First-principles data

- Tl$_2$AgSb in Amm2, at 2 GPa: hybrid DFT (HSE06) density of states within about 0.2 eV of the Fermi level 0.239 states/eV per atom, mean Fermi velocity 9.499 10⁵ m/s
- Nb$_2$TaAu$_2$ in I4/mmm, on the lattice of Nb2VAu2: optB88-vdW density of states within about 0.2 eV of the Fermi level 0.689 states/eV per atom
- Ti$_2$RuCoSb$_2$ in R3m: BEEF-vdW density of states within about 0.2 eV of the Fermi level 0.957 states/eV per atom
- Zr$_6$RuC in P-1, on the lattice of Zr6RuO: DFT (r2SCAN) density of states within about 0.2 eV of the Fermi level 0.671 states/eV per atom
- TiCoGe in P-62m, +0.8% uniaxial strain along [0001]: TM density of states within about 0.2 eV of the Fermi level 0.696 states/eV per atom, spin polarisation near the Fermi level 14.36 %, largest spin moment on one atom 0.249 μB
- AgCuHgPbS$_4$ in I-4: DFT (PBEsol) density of states within about 0.2 eV of the Fermi level 0.225 states/eV per atom
- Fe$_4$Ni$_5$ in I4/m, at 10 GPa: DFT (r2SCAN) density of states within about 0.2 eV of the Fermi level 0.792 states/eV per atom, spin polarisation near the Fermi level -63.08 %, largest spin moment on one atom 2.862 μB
- HfZnGa in P6$_3$/mmc, on the lattice of TiZnGa: DFT (PBEsol) density of states within about 0.2 eV of the Fermi level 0.277 states/eV per atom
- TiPtNi2Si4 in Pm, -2% uniaxial strain along [001]: DFT (PBEsol) density of states within about 0.2 eV of the Fermi level 0.572 states/eV per atom
- FePd$_2$Co$_2$Pt$_4$ in Cm, on the lattice of FeCu2Co2Pt4: DFT (r2SCAN) density of states within about 0.2 eV of the Fermi level 0.618 states/eV per atom, spin polarisation near the Fermi level -32.44 %, largest spin moment on one atom 3.304 μB
- FeRh4ZnSn2 in P4/mmm: rVV10 (remark: not the ground state) density of states within about 0.2 eV of the Fermi level 0.590 states/eV per atom, spin polarisation near the Fermi level -54.65 %, shear modulus (Hill average) 57.19 GPa, Young's modulus (Hill average) 154.0 GPa, elastic constant C11 229.0 GPa, elastic constant C12 120.6 GPa
- Au$_5$AgSb in P4/mmm, -4.5% biaxial strain in the (100) plane: DFT (r2SCAN) density of states within about 0.2 eV of the Fermi level 0.344 states/eV per atom, mean in-plane stress, positive in tension -4.959 GPa
- BaLi2Al in Cmcm: BEEF-vdW density of states within about 0.2 eV of the Fermi level 0.809 states/eV per atom
- aluminum (Al) in Pm-3n: DFT (PBEsol) density of states within about 0.2 eV of the Fermi level 0.395 states/eV per atom
- CuNiSn in P-62m: r2SCAN+rVV10 density of states within about 0.2 eV of the Fermi level 0.428 states/eV per atom
- V2ReS6 in Cm, +1.5% uniaxial strain along [010]: r2SCAN+D3(BJ) density of states within about 0.2 eV of the Fermi level 0.407 states/eV per atom, energy relative to the unstrained cell 2.306 meV/atom, uniaxial stress, positive in tension 2.923 GPa
- Ta$_4$Pd in I4/m: DFT (r2SCAN) density of states within about 0.2 eV of the Fermi level 0.830 states/eV per atom
- Ti$_3$CoPt$_2$Si$_3$ in P3m1, +2% biaxial strain in the (0001) plane, other dimensions held: DFT (r2SCAN) density of states within about 0.2 eV of the Fermi level 0.558 states/eV per atom, mean in-plane stress, positive in tension 6.280 GPa
- NbCo4Ga3 in I4/mmm: WC density of states within about 0.2 eV of the Fermi level 0.396 states/eV per atom, spin polarisation near the Fermi level 45.72 %, largest spin moment on one atom 0.595 μB
- Ta4W2Mo3 in P-3m1: SOGGA density of states within about 0.2 eV of the Fermi level 0.576 states/eV per atom
- Sr$_2$In$_6$Si in P-3m1: hybrid DFT (HSE06) density of states within about 0.2 eV of the Fermi level 0.396 states/eV per atom, shear modulus (Hill average) 19.57 GPa, Young's modulus (Hill average) 50.56 GPa, elastic constant C11 66.20 GPa, elastic constant C12 26.90 GPa, elastic constant C13 27.93 GPa
- Nb$_3$Mo$_2$Ru$_5$ in P4/mmm: optB86b-vdW density of states within about 0.2 eV of the Fermi level 1.130 states/eV per atom
- B2 PdAl, -0.8% biaxial strain in the (001) plane: MS-PBEl density of states within about 0.2 eV of the Fermi level 0.311 states/eV per atom, mean Fermi velocity 10.60 10⁵ m/s
- Cu2NiMoO6 in R3, on the lattice of Mn2NiMoO6: optB88-vdW density of states within about 0.2 eV of the Fermi level 0.839 states/eV per atom, spin polarisation near the Fermi level 13.19 %, largest spin moment on one atom 1.224 μB
- TiMoSe$_2$Te$_2$ in P3m1, +2.4% biaxial strain in the (0001) plane, other dimensions held: vdW-DF-cx (remark: doubtful: the average over energy may be far from the value at the Fermi level itself, and can even change the other way) density of states within about 0.2 eV of the Fermi level 0.343 states/eV per atom
- TaNb3As2P2 in C2: DFT (r2SCAN) density of states within about 0.2 eV of the Fermi level 0.137 states/eV per atom
- Tl2AlF6 in C2/m: DFT (PBEsol) density of states within about 0.2 eV of the Fermi level 0.342 states/eV per atom, shear modulus (Hill average) 15.16 GPa, Young's modulus (Hill average) 40.97 GPa, Poisson's ratio (Hill average) 0.351, longitudinal speed of sound in a polycrystal 3.133 km/s, transverse speed of sound in a polycrystal 1.499 km/s
- CoSn$_4$ in P4/nbm: MS-PBEl (remark: doubtful) density of states within about 0.2 eV of the Fermi level 0.349 states/eV per atom
- MnAl$_2$Ge in Cmcm, +3% biaxial strain in the (010) plane, other dimensions held: DFT (r2SCAN) density of states within about 0.2 eV of the Fermi level 0.222 states/eV per atom, spin polarisation near the Fermi level 4.52 %, largest spin moment on one atom 1.063 μB
- Fe3GaN in Cmcm, +0.5% biaxial strain in the (001) plane: DFT (PBEsol) density of states within about 0.2 eV of the Fermi level 0.841 states/eV per atom, spin polarisation near the Fermi level -54.54 %, largest spin moment on one atom 1.811 μB, energy relative to the unstrained cell 0.534 meV/atom, mean in-plane stress, positive in tension 1.554 GPa
- Ag$_2$Te$_2$Se in C2/m, -4.5% biaxial strain in the (001) plane: M11-L density of states within about 0.2 eV of the Fermi level 0.543 states/eV per atom
- UAuC$_2$ in P4/nmm: DFT (PBEsol) density of states within about 0.2 eV of the Fermi level 1.175 states/eV per atom, spin polarisation near the Fermi level 31.86 %, largest spin moment on one atom 0.854 μB